First-principles data

## Be-doped GaP (F-43m, 3.9×10²⁰ cm⁻³, 1.56% of Ga sites substituted), periodic doping, neutral charge state, lattice vectors held at pristine r2SCAN values, -43m symmetry at the dopant
r2SCAN results
remark: not checked against measurements
mean nearest-neighbor distance of Be: 2.216 Å
displacement of Be from the lattice site: 0.00 Å
mean nearest-neighbor distance of the replaced atom in the undoped host: 2.361 Å